DFT results

[HSE06 ΔSCF] HfSiO4 on Si(001), Si atom (bonded to 3 Si at 2.35 to 2.39 Å; 0.0 Å from the defect's centre; 0.3 Å into the Si from the interface) at a Si dangling bond (backed by three Si) (charge -1; 0.3 Å into the Si from the interface) in a stack (remark: atoms' shifts narrowly missed their lab check; one small model of the interface; the frozen core made Si's shifts 12% too large in test molecules): Si 2p BE shift vs. the same atom without the defect = -1.39 eV
[ωB97M-V//ωB97X-D3(BJ)] gaseous Rh(iPr-amd), name: (N,N'-diisopropylacetamidinato)rhodium (remark: a ground state's spin is unsure; spin-contaminated): lowest-energy spin multiplicity = 1
[r²SCAN] amorphous InGaZnO4, Ga atom (bonded to 4 O and 1 H; to 5 O without the defect; 1.82 Å from the defect) at an O vacancy holding two H (charge 0; as two H on metals; the missing O was bonded to 1 In and 2 Ga; nearest metals Ga at 2.0 Å, Ga at 2.0 Å, In at 2.4 Å, Zn at 2.9 Å and Zn at 3.0 Å) (remark: such values missed their lab check; a learned potential made the glass): ⁷¹Ga C_Q = 15.8 MHz, quadrupole asymmetry parameter η = 0.31
[r²SCAN] silicon (Si) (Fd-3m, No. 227), Si vacancy at the 90° Shockley partial dislocation, Burgers vector 1/6⟨112⟩, line along ⟨110⟩, glide plane (111), core structure: glide set, with the double-period reconstruction, one defect per 15.4 Å of line (remark: this method missed its lab check): dislocation binding energy for a Fermi level 0.07 eV above the valence band maximum, positive if attractive = 2.02 eV, dislocation binding energy for a Fermi level 0.59 eV above the valence band maximum, positive if attractive = 1.99 eV
[HSE06 (partly with r2SCAN force constants) + T-matrix and Boltzmann transport] zinc-blende InAs (F-43m), interstitial Li, charge +1, no free-carrier scattering (remark: the same calculation in r2SCAN missed its lab check on dopants that give free carriers; the defect's scattering is probably a little low): n_defect for a 10% reduction in κ_L at room temperature = 4.9e+19 cm^-3, n_defect for a 50% reduction in κ_L at room temperature = 1e+21 cm^-3
[r2SCAN+rVV10 with PBEsol's Born charges and ε∞] rutile-phase TiO2 with 1 substitutional Zr on the Ti sublattice per 8-formula-unit supercell, (110) layer, 0% equibiaxial strain, C2/m monodomain, rutile aristotype axes a ≤ b, constant-strain conditions at 0 K (remark: this method missed its lab check; for one orientation of the dopants; undoped rutile TiO2 comes out much too soft): through-thickness large-signal dielectric constant κ for a ±1 MV/cm field swing = 140, P(1 MV/cm) − P(0) along the film normal = 12.30 μC/cm2, electrostatic energy density stored at 1 MV/cm along the film normal = 5.66 J/cm³
[optB88-vdW//rev-vdW-DF2] reaction Co(acac)3* → Co(acac)2* + acac* on Co/Si-terminated CoSi(100), acac: acetylacetonate (remark: the same calculation in rev-vdW-DF2 missed its lab check; no saddle, and the path may rise further): proposed-path barrier height above the adsorbed initial state = 0.84 eV, barrier along the proposed path, relative to the gas-phase reactant = -1.48 eV
[r2SCAN+rVV10] unmodified α-Fe2O3(01-12) surface, reaction Fe* + Al(CH3)3(g) → [1 Al in Fe's place]* + Fe(CH3)3(g) at a top Fe atom (originally bonded to 5 O), surface unit cell of 1.35 nm² (remark: not checked against measurements): ΔE_rxn of the conversion = -0.21 eV
[ωB97M-V/SMD//B3LYP-D4] aqueous W-O scission with OH⁻ as the etching species (WO2(OH)-OWO2OH cluster for WO3), 1 further explicit water, etchant at 1 mol/L, hydrolysis (remark: this method missed its lab check; the change with temperature is unreliable; the metal has fewer neighbors than in many solids, so may react far more easily than its film; the metal may hold too few waters; with so few waters the separated reactants lie too high, so the etchant seems too reactive; ωB97M-V's barriers on metals are below measured ones; forms with a further bridge, which can be much lower, were left out): activation free energy at 80 °C (largest rise from the reactants or any earlier minimum) = 6.0 kJ/mol, log10 k (Eyring, per bond, k in s⁻¹, 80 °C, 1 M etchant) = 12.0
[r2SCAN+rVV10] otherwise H-covered 4H-SiC(000-1) with bilayer steps, reaction C2H4(g) → C2H4* (addition to dangling bonds; one C atom bonds to each site) at two neighbouring atoms of a step's edge (bare Si and bare Si), 2.62 nm² cell (remark: not checked against measurements; a structure isn't fully relaxed; its electronic state is in doubt): energy of reaction, from isolated reactants to product = -3.51 eV
[transition-state theory on rev-vdW-DF2//r2SCAN+rVV10] a-HfO2 with a surface OH coverage of 6.7 per nm², reaction O-H* + Hf(MeCp)2Me2 → O-Hf(MeCp)2Me* + CH4 (Hf(MeCp)2Me2 = dimethylbis(methylcyclopentadienyl)hafnium) at a full inhibitor layer of (dimethylamino)trimethylsilane (bound by SiMe3(NMe2) + H* → SiC3H9* + C2H7N; 2.5 per nm²), less one molecule per cell,, 1.19 nm² surface unit cell, gas-phase pressure of 10 Pa (remark: not checked against measurements; one patch of a glass that a learned potential made; other bonds change too; with estimated vibrations): log10 k_r (reverse reaction, k_r in s⁻¹) at 250 °C = -16.5, Arrhenius activation energy for desorption of the gaseous product at 250 °C = 0.04 eV, log10 of the first-order rate constant for desorption of the gaseous product in s⁻¹ at 250 °C = 12.5
[transition-state theory on RPBE//r2SCAN+rVV10] Cl/Ge(001)-(2×1), Cl-covered everywhere but the reaction site, reaction GeH4(g) → GeH3* + H* (dissociative adsorption) at the two atoms of one dimer (bare Ge and bare Ge), surface cell area 2.56 nm² (remark: r2SCAN+rVV10 missed its lab check on barriers): base-10 logarithm of the per-site rate (s⁻¹, per free site) of barrier crossing from the gas at 1 Torr and 300 °C = -4.8, base-10 logarithm of the per-site rate (s⁻¹, per free site) of barrier crossing from the gas at 1 Torr and 400 °C = -3.5, base-10 logarithm of the per-site rate (s⁻¹, per free site) of barrier crossing from the gas at 1 Torr and 500 °C = -2.6
[transition-state theory on r2SCAN+rVV10] Si0.5Ge0.5(100)-(2×1):H (1 H per dimer atom), reaction AsH3 → AsH2* + H* (opening one of the surface's Si-Ge bonds), 1.22 nm² surface unit cell, gas-phase pressure of 10 Pa (remark: this method missed its lab check on sticking probabilities; one random arrangement of the alloy): log10 of the net rate per site in s⁻¹ at 150 °C, ignoring competing reactions = -18.7, log10 of the net rate per site in s⁻¹ at 250 °C, ignoring competing reactions = -14.9, log10 of the net rate per site in s⁻¹ at 350 °C, ignoring competing reactions = -12.3, log10 of the net rate per site in s⁻¹ at 450 °C, ignoring competing reactions = -10.4
[HSE06 on r2SCAN geometries] amorphous In-Ga oxide (In:Ga = 1:2), Ga atom (bonded to 5 O; 3.69 Å from the defect) at an O vacancy holding one H (charge +1; as H on metal; the missing O was bonded to 1 In and 2 Ga; nearest metals Ga at 1.9 Å, Ga at 2.0 Å, In at 2.3 Å, In at 3.3 Å and Ga at 3.5 Å) (remark: such values missed their lab check; a learned potential made the glass): ⁷¹Ga C_Q = 21.9 MHz
[B2GP-PLYP-D3(BJ)//ωB97X-D3(BJ)] gas-phase dissociative ionization e⁻ + Ru(Me-amd)(CO) → Ru(CO) + Me-amd⁺ (rearranged) + 2 e⁻, Me-amd: N,N'-dimethylacetamidinato (remark: not checked against measurements): thermodynamic threshold energy at 0 K = 11.72 eV
[rev-vdW-DF2] SiH2N(C(CH3)(NCH3))(CH3) adsorbed on Sc/Si-terminated ScSi(010) (axes c < a < b) (remark: this method missed its lab check; the program warned about an electronic state): reaction energy of formation from gaseous CH4, NH3, SiH4 and H2 = 2.12 eV
[rev-vdW-DF2] Ta((CH3)3CN)(HN(CH3)2)(NH2) adsorbed on N-terminated ε-TaN(10-11): shortest adsorbate-to-substrate Ta–N bond distance = 2.15 Å, shortest bond from adsorbate Ta to surface Ta = 2.75 Å, shortest adsorbate-to-substrate N–Ta bond distance = 2.07 Å, longest C-C bond length in the adsorbate = 1.54 Å, maximum Ta-N bond length within the adsorbate = 2.23 Å, maximum C-N bond length within the adsorbate = 1.49 Å
[r2SCAN + a Boltzmann size-effect model] copper disulfide (CuS2) (Pnnm, No. 58), monocrystalline with (011) top facet, current flow in the plane of that facet and normal to [100], zero surface specularity (remark: not checked against measurements; its bulk resistivity comes from a calculation that missed its lab check): ρ(295 K) of a square wire, w = h = 5 nm = 56.9 uOhm cm, ρ(295 K) of a square wire, w = h = 10 nm = 40.5 uOhm cm, ρ(295 K) of a square wire, w = h = 20 nm = 32.6 uOhm cm
[r²SCAN] wurtzite Ga0.75Sc0.25N with Lu on 2.08% of the cation sites, stress-free, one quasi-random Ga35Sc12LuN48 cell, single domain (remark: not checked against measurements): stiffness coefficient C11 = 294 GPa, stiffness coefficient C12 = 137 GPa, stiffness coefficient C13 = 117 GPa, stiffness coefficient C33 = 261 GPa, stiffness coefficient C44 = 80 GPa
[ωB97X-D3(BJ)] gaseous IrH(cod), cod: 1,5-cyclooctadiene: electric dipole magnitude = 2.11 D
[RPBE on rescaled rev-vdW-DF2 geometries] C in place of one Rh atom 1.8 Å below the Rh(100) surface, C relaxes off the site (remark: the same calculation in rev-vdW-DF2 missed its lab check on pure metals): C-on-Rh formation energy E_form (chemical potentials: gas-phase CH4 − 2 H2 for C, elemental solid for Rh) = 2.17 eV, segregation energy relative to the equivalent site 3.7 Å below the surface (negative if this site is favored) = -1.46 eV
[PBEsol on r2SCAN+rVV10 geometries] Ruddlesden-Popper-type Sr2TiO4 with zirconium substituting for 2 of the titanium atoms in 4 formula units, lowest arrangement found, stress-free, space group P21/c, the ideal Ruddlesden-Popper cell's axes a ≤ b (remark: not checked against measurements): average Born effective charge of Sr along the a axis = 2.36 e, mean Born charge of strontium in the b direction = 2.36 e, Born effective charge along c averaged over all Sr ions = 2.71 e, average Born effective charge of Zr along the a axis = 6.37 e, mean Born charge of zirconium in the b direction = 6.37 e, Born effective charge along c averaged over all Zr ions = 4.95 e
[harmonic transition-state theory on r2SCAN+rVV10//rev-vdW-DF2] reaction C6H6* → cyclo[CCHCHCHCHCH]* + H* on Si-terminated C49-TiSi2(021) (axes a < c < b) (remark: the same calculation in rev-vdW-DF2 missed its lab check on barriers): log10 of the forward rate constant in s⁻¹ at 200 °C = 1.8, log10 of the forward rate constant in s⁻¹ at 300 °C = 3.6, log10 of the forward rate constant in s⁻¹ at 400 °C = 4.9, log10(k_rev/s⁻¹) at 300 °C, per site at unit coverages = -1.0, log10 of the fraction of gas-phase collisions with the surface that lead to reaction at 300 °C = -7.5
[rev-vdW-DF2] adsorbed SnCl4 on the NH-terminated TiN(111) surface, with NH groups occupying all of the next N positions, coverage 1.08 per nm², reacted: split into SnCl3 (unbound) and Cl (on Ti), 1 Sn-Cl bond opened (remark: not checked against measurements; an idealized termination; other products may be lower): reactive adsorption energy relative to the gas-phase molecule (negative = exothermic) = -2.12 eV